| compound | space group | system | theory | remark | result |
|---|---|---|---|---|---|
| monoclinic SnSbTe3 | P2_1/m | - | r2SCAN meta-GGA | - | modulus of rigidity 9 GPa; tensile modulus 24 GPa |
| R-3m Ba2NF(10-14) on I-42d MgGeP2(001) | - | - | r2SCAN+rVV10 with HSE06 band edges | - | valence-band edge of Ba2NF above that of MgGeP2 -0.131 eV; conduction-band edge of Ba2NF above that of MgGeP2 -0.378 eV |
| orthorhombic TiGe2(111) on tetragonal TiAl3(001), lattice match 3 | - | - | r2SCAN+rVV10 | - | ideal work of separation (W_sep) 2.81 J/m^2; shortest interatomic distance across the interface 2.51 Å; contact potential Vc 0.0887 eV |
| orthorhombic Ba2In2O5(100) on top of orthorhombic CaCl2(010) | - | - | r2SCAN+rVV10 with HSE06 band edges | - | valence-band edge of Ba2In2O5 above that of CaCl2 1.99 eV; conduction-band edge of Ba2In2O5 above that of CaCl2 -2.87 eV |
| zinc-blende BN(110) on trigonal SnS2(0001) | - | - | r2SCAN+rVV10 | - | ideal work of separation (W_sep) 0.280 J/m^2; shortest interatomic distance across the interface 3.29 Å; interfacial dipole energy -0.0366 eV |
| InAs0.6875Sb0.3125/InAs on Al0.75Ga0.25Sb(001) | - | - | HSE06 + spin-orbit coupling | a layer has next to no gap | conduction-band edge of InAs above that of InAs0.6875Sb0.3125 -0.0898 eV; valence-band edge of InAs0.6875Sb0.3125 above that of InAs 0.282 eV; calculated band gap of InAs 0.198 eV |
| cubic ScPt(111) on trigonal La2O3(0001) | - | - | r2SCAN+rVV10 | - | shortest interatomic distance across the interface 1.98 Å; interfacial dipole energy 1.53 eV |
| hexagonal AgAlO2 (silver aluminate) | P6_3/mmc | - | r2SCAN meta-GGA | - | magnetization M 0.00 μB/atom |
| NbC(100) contact to monolayer MoSe2 | - | - | r2SCAN+rVV10 | - | unrelaxed work of adhesion 0.591 J/m^2; height of the monolayer above the substrate surface 3.11 Å; work function Φ of the contact 3.73 eV; vacuum level shift on adding the 2D layer 0.398 eV |
| tetragonal BAsO4(100) on top of tetragonal Ba2HfS4(001) | - | - | r2SCAN+rVV10 with HSE06 band edges | - | valence-band edge of BAsO4 above that of Ba2HfS4 -4.41 eV; conduction-band edge of BAsO4 above that of Ba2HfS4 0.712 eV |
| tetragonal Ag2BaGeS4(001) on top of monoclinic ZrO2(11-1) | - | - | r2SCAN+rVV10 with HSE06 band edges | - | valence-band edge of Ag2BaGeS4 above that of ZrO2 2.39 eV; conduction-band edge of Ag2BaGeS4 above that of ZrO2 -1.19 eV |
| cubic CsBr(110) on SiO2(101) (I-42d), lattice match 3 | - | - | r2SCAN+rVV10 | - | shortest interatomic distance across the interface 2.22 Å |
| rutile niobium dioxide | - | - | r2SCAN meta-GGA | the crystal is unstable | energy released upon reaction with solid Ni 0.12 eV per Ni atom |
| tetragonal Sn(110) on tetragonal Nb4N5(100) | - | - | r2SCAN+rVV10 | - | ideal work of separation (W_sep) 1.41 J/m^2; shortest interatomic distance across the interface 2.90 Å; contact potential Vc 1.39 eV |
| P63/mmc WS2(0001) on C2/m In2Si2O7(110) | - | - | r2SCAN+rVV10 with HSE06 band edges | - | valence-band edge of WS2 above that of In2Si2O7 3.05 eV; conduction-band edge of WS2 above that of In2Si2O7 -0.220 eV |
| tetragonal CuThAs2 | P4/nmm | (101) surface | r2SCAN meta-GGA | - | work function φ 4.36 eV |
| interface between AlAu and amorphous HfO2 | - | - | r2SCAN with HSE06 band edges | a learned potential made the glass; doubtful | p-type SBH 4.28 eV |
| γ-Sr2GeSe4(100) on top of t-HfO2(001) | - | - | r2SCAN+rVV10 with HSE06 band edges | - | valence-band edge of Sr2GeSe4 above that of HfO2 2.55 eV; conduction-band edge of Sr2GeSe4 above that of HfO2 -1.13 eV |
| hexagonal YSF(10-10) on top of tetragonal BaTiO3(100), lattice match 2 | - | - | r2SCAN+rVV10 with HSE06 band edges | - | valence-band edge of YSF above that of BaTiO3 0.598 eV; conduction-band edge of YSF above that of BaTiO3 0.847 eV |
| I41/amd Sn(100) on Pm-3m HoMg(100), fit 2 | - | - | r2SCAN+rVV10 | - | ideal work of separation (W_sep) 2.43 J/m^2; shortest interatomic distance across the interface 2.94 Å; contact potential Vc 1.11 eV |
| Fm-3m Au(111) on P63mc CuI(0001)A | - | - | r2SCAN+rVV10 | - | shortest interatomic distance across the interface 2.61 Å; interfacial dipole energy 0.273 eV |
| P21/m ZrSe3(001) on Ima2 Ca2Ga2O5(010) | - | - | r2SCAN+rVV10 | - | ideal work of separation (W_sep) 0.378 J/m^2; shortest interatomic distance across the interface 2.83 Å; interfacial dipole energy -0.656 eV |
| Pmn21 Ag3AsS4(010) on I-42m Ag2BaGeS4(100) | - | - | r2SCAN+rVV10 with HSE06 band edges | - | valence-band edge of Ag3AsS4 above that of Ag2BaGeS4 -0.759 eV; conduction-band edge of Ag3AsS4 above that of Ag2BaGeS4 -0.796 eV |
| face-centered cubic Au(110)/orthorhombic perovskite NdScO3(100), lattice match 2 | - | - | r2SCAN+rVV10 with HSE06 band edges | this method failed a lab check: a barrier's change between two metals on one substrate; 4f levels left out | n-type SBH 3.29 eV; p-type SBH 2.83 eV |
| P63/mmc WSe2(0001) on Fm-3m SnTe(111) | - | - | r2SCAN+rVV10 | - | ideal work of separation (W_sep) 0.268 J/m^2; shortest interatomic distance across the interface 3.29 Å; interfacial dipole energy 0.0115 eV |
| GaSb/In0.125Al0.3125Ga0.5625Sb on InAs(001) | - | - | HSE06 + spin-orbit coupling | - | conduction-band edge of In0.125Al0.3125Ga0.5625Sb above that of GaSb 0.232 eV; valence-band edge of GaSb above that of In0.125Al0.3125Ga0.5625Sb 0.0868 eV; calculated band gap of GaSb 0.610 eV; calculated band gap of In0.125Al0.3125Ga0.5625Sb 0.929 eV |
| rhombohedral NaHF2(01-12) on top of rhombohedral Al2O3(01-12) | - | - | r2SCAN+rVV10 with HSE06 band edges | - | valence-band edge of NaHF2 above that of Al2O3 -4.43 eV; conduction-band edge of NaHF2 above that of Al2O3 -3.22 eV |
| Pm-3m CoGa(110) on P4/mmm FePt(001), fit 2 | - | - | r2SCAN+rVV10 | - | shortest interatomic distance across the interface 2.31 Å; contact potential Vc 0.427 eV |
| bilayer CdAlCl4 | - | - | r2SCAN+rVV10 | - | work of adhesion (Wad) 0.168 J/m^2; interlayer shear force constant per unit area 7.65 GPa/nm; interlayer gap measured between outermost atom centers 3.05 Å |
| Mg2TeSe | R3m | - | r2SCAN+rVV10 | - | magnetization M 0.00 μB/atom |
| tetragonal Zr3GeO8(101) on monoclinic As2Te3(001) | - | - | r2SCAN+rVV10 | - | ideal work of separation (W_sep) 0.512 J/m^2; shortest interatomic distance across the interface 1.93 Å; interfacial dipole energy -0.662 eV |
| Cmcm CrB(010) on Im-3m W(100) | - | - | r2SCAN+rVV10 | - | ideal work of separation (W_sep) 6.23 J/m^2; shortest interatomic distance across the interface 2.14 Å; contact potential Vc 0.553 eV |